Computed values

Crystal  Case  Method  Remark  Result
polar orthorhombic (Pca21) ZrO2  (011) film at 0% biaxial strain, uniform polarization reversal with the polar and spacer layers swapping roles  r2SCAN+rVV10  not checked against measurements  energy barrier to polarisation reversal, ΔE_b 43.4 meV per formula unit; ½ΔP on switching, c-axis component 53.7 μC/cm²; projection of the spontaneous electric polarisation onto the film normal 37.9 μC/cm²
Hf0.5Zr0.5O2 in the polar orthorhombic Pca2_1 structure with Sr replacing 3.12% of the cations and O vacancies on 1.56% (compensating) and 1.56% (uncompensated) of the O sites  zero external stress, single Zr16Hf15SrO62 SQS cell, concerted ferroelectric switching via tetragonal geometry  DFT-LDA  not checked against measurements  energy barrier to polarisation reversal, ΔE_b 52.4 meV per formula unit; ΔE between final and initial polarization states, E_final − E_initial, with dopants kept on their original sites 30.6 meV per formula unit; ½ΔP on switching, c-axis component 50.6 μC/cm²
wurtzite AlN with Zn on 16.7% of the cation sites and Si on 16.7% of the cation sites  (0001) film at +2% biaxial strain, one quasi-random Al32Zn8Si8N48 cell, lowest unconstrained path found for polarization reversal in 48 formula units  DFT-LDA  not checked against measurements  energy barrier to polarisation reversal, ΔE_b 88.4 meV per formula unit
HfO2:Ti (Pca2₁, Ti on 12.5% of cation sites)  (001) epitaxial film, biaxial strain of 0%, alloy modelled by one Hf28Ti4O64 SQS, spatially uniform switching via a tetragonal structure  DFT-LDA  not checked against measurements  energy barrier to polarisation reversal, ΔE_b 65.5 meV per formula unit; ΔE between final and initial polarization states, E_final − E_initial, with dopants kept on their original sites 1.9 meV per formula unit; ½ΔP on switching, c-axis component 58.5 μC/cm²